DFT results

HSE06 gives interstitial O near the interface of amorphous HfO2 on amorphous In2O3 (1.7 Å into the amorphous HfO2 from interface 2, bonded to 2 In + 1 O at charge +2, bonded to 2 Hf + 1 In at charge -2) (remark: one site in one model; its depth differs with its charge) a total spin magnetization in charge state +2 of 0.00 μ_B, a nearest-neighbor distance of the O atom, to O, charge state +2 of 1.413 angstrom and an IAO partial charge on O (charge state +2) of -0.43 e.
HSE06 gives O at the C site with added H near the interface between SiO2 and 4H-SiC(11-20) (4H-SiC side, 2.5 Å from interface no. 1) (remark: one site in one model) a total spin magnetization in charge state 0 of 1 μ_B and a highest Hirshfeld atomic spin density, on Si, q = 0 of 0.41 μ_B.
HSE06-D3(BJ) on r²SCAN+rVV10 geometries gives an isolated H atom on unsupported monolayer MoS2 (1H phase) with one upper-surface S vacancy (from-below landing configuration) a net magnetic moment of 1 μ_B, a maximum magnitude of an atomic moment opposed to the main moment, PAW-sphere integrated of 0.35 μ_B, a largest per-atom magnetic moment, absolute size within its PAW sphere of 0.64 μ_B and a calculated Γ-point band gap (80-atom sheet supercell) of 1.24 eV.
HSE06 predicts that a V_O–N complex near the m-HfO2(001)/a-SiO2 interface (0.7 Å from interface 1, on the monoclinic HfO2 side) (remark: one site in one model) has a total spin magnetization in charge state +1 of 0.00 μ_B, a N–O bond length, the shortest bond of the N atom, in charge state +1 of 1.468 angstrom and an IAO partial charge on N (charge state +1) of -0.53 e.
HSE06 predicts that an O vacancy in the interfacial region of orthorhombic HfO2(100) on amorphous Al2O3 (at a depth of 5.8 Å inside the orthorhombic HfO2, measured from interface 2, with 3 Hf nearest neighbours) (remark: one site in one model) has a total spin magnetization in charge state +2 of 0.00 μ_B and a shortest Hf···Hf separation across the vacancy, charge state +2 of 3.81 angstrom.
r2SCAN gives a-SiOₓ, x = 1.75, with a single Ir interstitial (charge: 0, configurational average over supercells) (remark: the glass is a bond-switching model) a total magnetization at the starting point of the migration path of 1 μ_B, a shortest interatomic distance to Ir in the initial state of migration of 2.17 angstrom and a host strain energy at the start of the migration path of 3.64 eV.
HSE06 predicts that missing O atom with N added, near the boundary of amorphous La2O3 on amorphous HfO2 (0.5 angstroms inside the HfO2 (amorphous) from interface 1) (remark: one site in one model) has a total spin magnetization in charge state 0 of 1 μ_B, a N–Hf bond length, the shortest bond of the N atom, in charge state 0 of 2.097 angstrom, an IAO partial charge on N (charge state 0) of -0.61 e and a highest Hirshfeld atomic spin density, on N, q = 0 of 0.72 μ_B.
HSE06 gives near-interface V_O in a ZrO2/SiO2/Si(001) heterostructure (0.1 Å into amorphous ZrO2 from interface 3 (the second SiO2/ZrO2 interface), site bonded to 1 Si + 2 Zr) (remark: one site in one model) a total spin magnetization in charge state 0 of 0.00 μ_B and a shortest Si-Zr distance across the vacancy in charge state 0 of 3.00 angstrom.
HSE06 predicts that N_O near the a-Al2O3/a-InGaZnO4 interface (a-InGaZnO4 side, 2.7 Å from interface 2, local coordination 1 Ga + 2 In + 1 Zn) (remark: one site in one model) has a total spin magnetization in charge state 0 of 1 μ_B, a N–Ga bond length, the shortest bond of the N atom, in charge state 0 of 1.903 angstrom, an IAO partial charge on N (charge state 0) of -0.79 e and a highest Hirshfeld atomic spin density, on N, q = 0 of 0.78 μ_B.
HSE06 predicts that extra B atom at an interstitial site near the SiO2/Si3N4 interface (1.1 Å into the amorphous Si3N4 from interface 2, bonded to 1 N + 2 O at charge +3, bonded to 1 N + 1 O + 1 Si at charge -1) (remark: one site in one model) has a total spin magnetization in charge state 0 of 1 μ_B, a B–O bond length, the shortest bond of the B atom, in charge state 0 of 1.355 angstrom, an IAO partial charge on B (charge state 0) of -0.03 e and a highest Hirshfeld atomic spin density, on Si, q = 0 of 0.31 μ_B.
HSE06 predicts that C-for-O substitution with extra H near the interface of a-SiO2 capping a-InGaZnO4 (model 2) (3.4 angstroms inside the InGaZnO4 (amorphous) from interface 2) (remark: one site in one model) has a total spin magnetization in charge state 0 of 1 μ_B and a highest Hirshfeld atomic spin density, on C, q = 0 of 0.60 μ_B.
HSE06 predicts that In_Hf near the a-HfO2/a-InGa3Zn2O8 interface (2.2 Å from interface 2 in a-HfO2, coordinated by 6 O) (remark: one site in one model) has a total spin magnetization in charge state +1 of 0.00 μ_B, an In–O bond length, the shortest bond of the In atom, in charge state +1 of 2.007 angstrom and an IAO partial charge on In (charge state +1) of 1.22 e.
HSE06 predicts that Ti at the Mo site of a free-standing 2H-phase Janus MoSSe monolayer (remark: the spin is unsure; may be a broken-symmetry spin state; such sites, shapes and spins missed their lab check) has a N_↑ − N_↓ (q = +1) of 1 μ_B and a N_↑ − N_↓ (q = 0) of 0.0 μ_B.
r²SCAN+rVV10 predicts that an isolated H2 molecule on a perfect, unsupported 1H-WS2 monolayer (split apart and chemisorbed) (remark: bonds of the sheet break open; one such state, which may not be the lowest) has a net magnetic moment of 0.00 μ_B.
HSE06 predicts that a Ga vacancy near the interface of pseudomorphic Al0.5Ga0.5N on GaN(0001) (1.0 Å into the Al0.5Ga0.5N from interface 2, the N face, (000-1), of GaN against Al0.5Ga0.5N, at a site bonded to 4 N) (remark: one site in one model; a broken-symmetry spin state) has a total spin magnetization in charge state +1 of 0.00 μ_B, a shortest N···N separation across the vacancy, charge state +1 of 3.55 angstrom and a highest Hirshfeld atomic spin density, on N, q = +1 of 0.75 μ_B.
HSE06 gives V_As near the Al2O3/InAs(001) interface (In-terminated InAs) (2.0 Å deep in InAs, measured from interface 1 (upper cation-terminated (001) face of InAs against Al2O3), 4 In neighbours) (remark: one site in one model; the defect moves or rebonds away from this site) a total spin magnetization in charge state +1 of 0.00 μ_B and a shortest In···In separation across the vacancy, charge state +1 of 2.86 angstrom.
r2SCAN gives a-SiOₓ, x = 1.75, with a single Mo interstitial (net charge +2, mean of per-cell minimum-energy sites) (remark: the glass is a bond-switching model) a total spin magnetic moment of 4 μ_B.
HSE06 gives an As vacancy near the interface of pseudomorphic In0.5Ga0.5As on InP(001) (0.8 Å into the In0.5Ga0.5As from interface 1, at a site bonded to 1 Ga + 3 In) (remark: one site in one model) a total spin magnetization in charge state -2 of 1 μ_B, a shortest Ga-In distance across the vacancy in charge state -2 of 2.99 angstrom and a highest Hirshfeld atomic spin density, on In, q = -2 of 0.18 μ_B.
HSE06 gives a silicon vacancy (V_Si) in the vicinity of the Si(111)-SiO2 interface (8.0 Å into the Si from interface 1, Si coordination 4) (remark: one site in one model) a total spin magnetization in charge state 0 of 0.00 μ_B and a shortest Si···Si separation across the vacancy, charge state 0 of 2.81 angstrom.
HSE06 predicts that interstitial-type Cu defect near the boundary of non-crystalline Al2O3 on non-crystalline InGa3Zn2O8 (1.0 Å from interface 2 in a-InGa3Zn2O8, bonded to 4 O for q = +3 and to 2 O for q = +1) (remark: one site in one model; the defect moves or rebonds away from this site) has a total spin magnetization in charge state +3 of 0.00 μ_B, a Cu–O bond length, the shortest bond of the Cu atom, in charge state +3 of 1.777 angstrom and an IAO partial charge on Cu (charge state +3) of 1.42 e.
HSE06 gives interstitial H near the interface of Al2O3 on cation-terminated In0.5Ga0.5As(001) (0.4 Å into the amorphous Al2O3 from interface 1, the upper cation-terminated (001) face of In0.5Ga0.5As against Al2O3, bonded to 1 O at charge +1, bonded to 1 In at charge -1) (remark: one site in one model) a total spin magnetization in charge state +1 of 0.00 μ_B, a H–O bond length, the shortest bond of the H atom, in charge state +1 of 0.973 angstrom and an IAO partial charge on H (charge state +1) of 0.38 e.
HSE06 predicts that a Si dangling bond (backed by three Si, a centre of the Pb family) with added O near the interface of Si4O5N2 on (001)-oriented Si (0.9 angstroms inside the silicon from interface 1) (remark: one site in one model; the passivant also bonds to other atoms; its rebonding leaves an atom further out short of a bond) has a total spin magnetization in charge state -1 of 0.00 μ_B, an O–Si bond length, the shortest bond of the O atom, in charge state -1 of 1.635 angstrom and an IAO partial charge on O (charge state -1) of -0.94 e.
r²SCAN+rVV10 gives one O atom on free-standing graphene with a single C vacancy whose 3 rim atoms are replaced by N (at the transition state for passing through) (remark: bonds of the sheet break open) a net magnetic moment of 1 μ_B.
HSE06 gives the H-decorated V_Ga near the Al2O3/GaN(0001) interface (Ga-face GaN(0001)/Al2O3, interface no. 1, 3.4 Å on the GaN side) (remark: one site in one model) a total spin magnetization in charge state 0 of 2 μ_B, a H–N bond length, the shortest bond of the H atom, in charge state 0 of 1.025 angstrom, an IAO partial charge on H (charge state 0) of 0.31 e and a highest Hirshfeld atomic spin density, on N, q = 0 of 0.74 μ_B.
HSE06 predicts that an O vacancy near the interface of amorphous Al2O3 on bixbyite In2O3(001) (3.0 Å into the amorphous Al2O3 from interface 1, at a site bonded to 3 Al) (remark: one site in one model) has a total spin magnetization in charge state +1 of 1 μ_B, a shortest Al···Al separation across the vacancy, charge state +1 of 2.99 angstrom and a highest Hirshfeld atomic spin density, on Al, q = +1 of 0.30 μ_B.
HSE06-D3(BJ) on r²SCAN+rVV10 geometries predicts that one O2 molecule on free-standing monolayer h-BN with a ten-atom hole (two fused rings) whose 8 rim atoms each carry one H (the relaxed defect's two sides differ, and one is called the upper, in its physisorption well on the upper side) (remark: the molecule can also react with the sheet) has a net magnetic moment of 2 μ_B and a calculated Γ-point band gap (94-atom sheet supercell) of 2.78 eV.
HSE06 gives a silicon vacancy (V_Si) in the vicinity of the Si(001)-HfSiO4 interface (4-fold Si-coordinated site in Si, 1.8 Å away from interface 1, where the upper Si(001) face meets HfSiO4) (remark: one site in one model; the defect moves or rebonds away from this site; its rebonding leaves an atom further out short of a bond) a total spin magnetization in charge state -1 of 1 μ_B, a shortest Si···Si separation across the vacancy, charge state -1 of 2.37 angstrom and a highest Hirshfeld atomic spin density, on Si, q = -1 of 0.53 μ_B.
HSE06 gives Sn_Zn near the a-Al2O3/a-InGaZn4O7 interface (1.4 Å from interface 2 in a-InGaZn4O7, coordinated by 4 O) (remark: one site in one model) a total spin magnetization in charge state 0 of 0.00 μ_B, a Sn–O bond length, the shortest bond of the Sn atom, in charge state 0 of 2.095 angstrom and an IAO partial charge on Sn (charge state 0) of 1.11 e.
HSE06 predicts that phosphorus vacancy in the vicinity of the interface between a pseudomorphic In0.5Ga0.5P layer and GaAs(001) (In0.5Ga0.5P side of interface 1, d = 0.7 Å, NN = 3 Ga + 1 In) (remark: one site in one model) has a total spin magnetization in charge state -3 of 0.00 μ_B and a shortest Ga-In distance across the vacancy in charge state -3 of 2.65 angstrom.
HSE06 gives Co_Mo–V_Se complex in free-standing monolayer 2H-MoSe2 (remark: may be a broken-symmetry spin state; such sites, shapes and spins missed their lab check) a N_↑ − N_↓ (q = +1) of 0.0 μ_B, a N_↑ − N_↓ (q = 0) of 1 μ_B and a N_↑ − N_↓ (q = -2) of 1 μ_B.
rev-vdW-DF2 on r²SCAN+rVV10 geometries predicts that one H2S molecule on free-standing monolayer 1H-MoS2 with a vacancy of one Mo and all its six S neighbours (split apart and chemisorbed) (remark: one such state, which may not be the lowest) has a net magnetic moment of 2 μ_B, a maximum magnitude of an atomic moment opposed to the main moment, PAW-sphere integrated of 0.20 μ_B and a largest per-atom magnetic moment, absolute size within its PAW sphere of 0.47 μ_B.
HSE06 predicts that a Si dangling bond (backed by two Si and one Ge, a centre of the Pb family) with P in place of the Si near the interface of SiO2/Si0.75Ge0.25(001) strained to Si (d_int = 0.9 Å (in Si0.75Ge0.25, from interface #1)) (remark: one site in one model) has a total spin magnetization in charge state 0 of 0.00 μ_B, a P–Si bond length, the shortest bond of the P atom, in charge state 0 of 2.236 angstrom and an IAO partial charge on P (charge state 0) of -0.25 e.